Calculated properties

crystal, space group, system, method, remark, result
"ZrO2:Sn (Pca2₁, Sn on 6.25% of cation sites)", -, "uniform switching through the tetragonal structure, (001) film, ε_biax = -2%, one quasirandom Zr30Sn2O64 cell", r2SCAN+rVV10, -, "average anion displacement during polarization switching, measured against the cations 0.603 Å; anion effective charge Z_eff averaged over its displacement -2.03 e"
gaseous Ir(allyl)(CO), -, name: (allyl)(carbonyl)iridium, G0W0@ωB97X-D3(BJ)//ωB97X-D3(BJ), not checked against measurements, "ionisation energy of occupied level 1, counted from the highest, degenerate levels grouped 7.5 eV; ionisation energy of occupied level 2, counted from the highest, degenerate levels grouped 7.9 eV; ionisation energy of occupied level 3, counted from the highest, degenerate levels grouped 8.5 eV; ionisation energy of occupied level 4, counted from the highest, degenerate levels grouped 8.9 eV; ionisation energy of occupied level 5, counted from the highest, degenerate levels grouped 10.3 eV; ionisation energy of occupied level 6, counted from the highest, degenerate levels grouped 11.8 eV"
the aqueous oxidation of the Ge-H bond of GeH3-H by H2O2 with NH3, -, "3 further explicit waters, etchant at 1 mol/L, its parts already together, one-step oxidation", r2SCAN-D4/SMD//B3LYP-D4, this method missed its lab check, "ΔG_RC relative to isolated reactants (T = 25 °C) 24.3 kJ mol⁻¹; Gibbs free energy of activation from the separated reactants, Ge–O and H–O forming, Ge–H and O–O breaking, H transferred, T = 25 °C 97.8 kJ mol⁻¹; relative free energy of the product complex (PC) at 25 °C, with the sum of the isolated reactants set to zero -331.7 kJ mol⁻¹"
RuAl, #221, "Rh diffusing by the vacancy mechanism, Ru sublattice, paired with V_Ru, rich limits at the elemental references or the onset of spontaneous vacancy formation, other compounds not considered", optB86b-vdW on r2SCAN geometries, the same calculation in r2SCAN missed its lab check; diffusion in real samples may be far faster, Q with thermal equilibrium vacancies (Ru-rich limit) 3.83 eV; Q with thermal equilibrium vacancies (Al-rich limit) 2.57 eV
bare Mo(110), -, "band of the N-N stretch of NH2 bonded to Mo and N (mixed with the skeletal bend at Mo bonded to 10 Mo and N; one mode per cell) at the reacting site after the step N2H4 → NHNH2* + H* (N2H4 dissociates at a bond to H), 1.1 nm² cell", GGA-PBEsol, the product may have lower forms, mean internuclear distance r of the bonds taking part in the stretch 1.443 Å
amorphous indium gallium oxide with an atomic In:Ga ratio of 2:1, -, "O atom (bonded to 3 In; 2.78 Å from the defect) at an O vacancy (charge 0; the missing O was bonded to 3 In; nearest metals In at 1.6 Å, In at 1.9 Å, In at 2.3 Å, In at 3.3 Å and In at 3.5 Å)", HSE06 on r2SCAN geometries, such values missed their lab check; a learned potential made the glass, electric quadrupole coupling constant C_Q of the O-17 nucleus 6.26 MHz
"surface reaction CH2NH2_ads → CH2_ads + NH2_ads on Mo5Si3(110), Si termination", -, -, harmonic transition-state theory on RPBE//rev-vdW-DF2, -, "log10 of the rate constant of the forward reaction in s⁻¹ at 200 °C 1.3; log10 of the rate constant of the forward reaction in s⁻¹ at 300 °C 3.3; log10 of the rate constant of the forward reaction in s⁻¹ at 400 °C 4.8; log10 of the site-normalized backward rate constant in s⁻¹ at unit coverages, 300 °C -5.8"
"aqueous conversion of [Cr(C4H5O6)(H2O)4]²⁺ (octahedral, quartet, ligand bound by 1 alcohol OH and 1 carboxyl O, protonated at alcohol O, carboxyl O and coordinated alcohol O) to [Cr(C4H5O6)(H2O)5]²⁺ (octahedral, quartet, ligand bound by 1 carboxyl O, protonated at alcohol O ×2 and carboxyl O)", -, "balanced by liquid water; ligand, in any protonation state: L-tartrate", r2SCAN-D4/SMD//B3LYP-D4 with no outer waters, not checked against measurements, ΔG° at 25 °C -5.4 kJ mol⁻¹
the reaction Ru(Me-amd)2(CO)2* → Ru(Me-amd)(CO)2* + Me-amd* on Ru(0001) precovered with 15.7 Zn per nm², -, "1.59 nm² cell, Me-amd: N,N'-dimethylacetamidinate", RPBE//rev-vdW-DF2, the clean surface was searched harder than the layer; DFT didn't follow the whole path; it binds differently on the clean surface, "coverage-induced shift of the transition-state energy from its clean-surface value, both relative to the gas phase 2.66 eV"
α-Al2O3, -, "N-for-O substitution neighboring an interstitial Cu atom (N_{O}–Cu_{i}), charge +3, spin 3/2, about C1 symmetry, nucleus: Cu with 5 O at 1.91 to 1.98 Å, 1 N at 1.93 Å and 1 Al at 2.28 Å, part of the defect, 1.93 Å from the atom with the most spin", HSE, "transition-metal guests' couplings missed their lab check; the orbital term is left out, and may be large", anisotropic part (A∥ − A_iso)/2 of the ⁶³Cu hyperfine interaction -17.3 MHz
additional O atom in a-TiB2, -, "single cell, highest saddle of the easiest percolating path, neighbours B 1.75, Ti 2.00, Ti 2.02, Ti 2.02 Å, no ZPE", r²SCAN, not checked against measurements; for H in metallic glasses such barriers are mostly above the measured ones; a learned potential made the glass, activation energy for permeation per atom relative to triplet O2 gas -0.69 eV; diffusion energy barrier 3.24 eV
"Te on the Se sublattice in 2D Janus WSSe (2H, free-standing monolayer)", -, -, r2SCAN+rVV10, not checked against measurements, neutral formation energy referenced to solid Te and solid Se 1.00 eV